First-principles data

## TiV3S8 in Immm
DFT (LDA) results
volume: 16.8 Å³/atom

## V2Zr4C3N3 in P3m1, substitutional Co on the vanadium site (next to 6 N), site fraction 1/6
DFT-PBEsol results
remark: doubtful
net spin moment of the cell: 2.722 μB